First-principles data

N-site Si in orthorhombic GaInNAs [Pmc2₁] (sublattice concentration 1/8) was studied in r²SCAN+D4, where its substitution energy E_sub equals 2.12 eV.